1. NbZn2Ga (P4/mmm): r2SCAN meta-GGA D_calc 8.14 g/cm^3, energy above the convex hull of competing phases -61 meV/atom, cohesive energy 3.37 eV per atom, DOS(EF) 0.20 per eV per atom
2. LiNbF6 (Fm-3m): r2SCAN meta-GGA D_calc 2.97 g/cm^3, energy above the convex hull of competing phases -80 meV/atom, cohesive energy 5.04 eV per atom
3. Li2MgIrGe (R3m): DFT (PBE) D_calc 6.76 g/cm^3, energy above the convex hull of competing phases 14 meV/atom, cohesive energy 3.54 eV per atom, DOS(EF) 0.18 per eV per atom
4. NaBaH3 (R-3c): r2SCAN meta-GGA D_calc 3.43 g/cm^3, energy above the convex hull of competing phases 24 meV/atom, cohesive energy 2.50 eV per atom
5. SnMoO4 (I41/a): r2SCAN+rVV10 D_calc 5.54 g/cm^3, energy above the convex hull of competing phases 173 meV/atom, cohesive energy 5.36 eV per atom
6. Pt5Hg4 (I4/mmm): r2SCAN meta-GGA D_calc 18.89 g/cm^3, energy above the convex hull of competing phases 116 meV/atom, cohesive energy 3.33 eV per atom, DOS(EF) 0.36 per eV per atom
7. LiSbS2 (P21/m): r2SCAN+rVV10 D_calc 3.88 g/cm^3, cohesive energy 3.42 eV per atom
8. InBr (Cmcm): r2SCAN meta-GGA D_calc 4.97 g/cm^3, energy above the convex hull of competing phases -25 meV/atom, cohesive energy 2.63 eV per atom; vs measured: density 4.96 g/cm³ (orthorhombic)
9. SnCN2 (R-3m): r2SCAN meta-GGA D_calc 4.06 g/cm^3, energy above the convex hull of competing phases 259 meV/atom, cohesive energy 4.86 eV per atom
10. WGeSi (I4mm): r2SCAN meta-GGA D_calc 11.07 g/cm^3, energy above the convex hull of competing phases 92 meV/atom, cohesive energy 5.57 eV per atom, DOS(EF) 0.08 per eV per atom
11. Ba15Be4O12Te7 (P-3m1): r2SCAN meta-GGA D_calc 4.52 g/cm^3, energy above the convex hull of competing phases 100 meV/atom, cohesive energy 5.03 eV per atom
12. Cs2OsO4 (I-42d): r2SCAN meta-GGA D_calc 4.59 g/cm^3, energy above the convex hull of competing phases 56 meV/atom, cohesive energy 4.47 eV per atom
13. 2H-MoS2: r2SCAN+rVV10 D_calc 4.86 g/cm^3, energy above the convex hull of competing phases 5 meV/atom, cohesive energy 5.04 eV per atom; vs measured: density 5.06 g/cm³ (hexagonal, molybdenite, 288 K), cohesive energy 5.18 eV per atom
14. BaSn2Bi2Sb2 (R-3m): r2SCAN+rVV10 D_calc 7.14 g/cm^3, energy above the convex hull of competing phases 9 meV/atom, cohesive energy 3.22 eV per atom, DOS(EF) 0.02 per eV per atom
15. zinc-blende ZnSe (F-43m): r2SCAN meta-GGA D_calc 5.27 g/cm^3, energy above the convex hull of competing phases -527 meV/atom, cohesive energy 2.85 eV per atom; vs measured: density 5.26 g/cm³ (300 K), cohesive energy 125 kcal/mol
16. NbO2F (P4/mmm): r2SCAN meta-GGA D_calc 3.94 g/cm^3, cohesive energy 6.19 eV per atom; vs measured: NbO2F (cubic, Pm-3m): density 4 g/cm³ (298 K)
17. YPdBe3 (I4mm): DFT (PBEsol) D_calc 5.32 g/cm^3, DOS(EF) 0.47 per eV per atom
18. K4HfTe3Cl2 (P21/m): r2SCAN+rVV10 D_calc 4.00 g/cm^3, energy above the convex hull of competing phases 7 meV/atom, cohesive energy 3.67 eV per atom
19. ScNb3O6 (P6322): r2SCAN meta-GGA D_calc 5.87 g/cm^3, energy above the convex hull of competing phases -42 meV/atom, cohesive energy 6.98 eV per atom
20. LuFeB2 (Pnma): DFT (PBE) D_calc 9.54 g/cm^3, energy above the convex hull of competing phases 0 meV/atom, cohesive energy 5.95 eV per atom, DOS(EF) 0.28 per eV per atom
21. Na2SnOTe (Immm): optB86b-vdW D_calc 4.11 g/cm^3
22. Sr6GaGe (Amm2): r2SCAN meta-GGA D_calc 3.30 g/cm^3, energy above the convex hull of competing phases 65 meV/atom, DOS(EF) 0.66 per eV per atom
23. Li4PdH4 (Cmcm): r2SCAN meta-GGA D_calc 2.76 g/cm^3, energy above the convex hull of competing phases 88 meV/atom, cohesive energy 2.57 eV per atom
24. Ta2CP (P63/mmc): r2SCAN meta-GGA D_calc 12.47 g/cm^3, energy above the convex hull of competing phases 23 meV/atom, cohesive energy 7.56 eV per atom, DOS(EF) 0.29 per eV per atom
25. Hg2GeTe4 (I-4): r2SCAN meta-GGA D_calc 6.95 g/cm^3, cohesive energy 2.13 eV per atom
26. Cs4HgS2 (P3m1): r2SCAN+rVV10 D_calc 4.20 g/cm^3, energy above the convex hull of competing phases 104 meV/atom, cohesive energy 2.43 eV per atom
27. TlPbSe2 (Cmmm): r2SCAN meta-GGA D_calc 8.21 g/cm^3, energy above the convex hull of competing phases 30 meV/atom, cohesive energy 2.99 eV per atom, DOS(EF) 0.12 per eV per atom
28. Ni2SbTe2 (P63/mmc): r2SCAN+rVV10 D_calc 7.88 g/cm^3, energy above the convex hull of competing phases -29 meV/atom, cohesive energy 3.81 eV per atom, DOS(EF) 0.43 per eV per atom
29. RbNa(BH4)2 (R-3m): r2SCAN+rVV10 D_calc 1.72 g/cm^3, energy above the convex hull of competing phases 18 meV/atom, cohesive energy 3.18 eV per atom
30. V3Te4 (C2/m), without spin polarization: r2SCAN+rVV10 D_calc 7.38 g/cm^3, cohesive energy 3.87 eV per atom, DOS(EF) 0.783 per eV per atom
31. Na6OS2 (R-3): r2SCAN meta-GGA D_calc 1.93 g/cm^3, cohesive energy 2.84 eV per atom
32. RbBO2 (Fd-3m): DFT-LDA D_calc 5.19 g/cm^3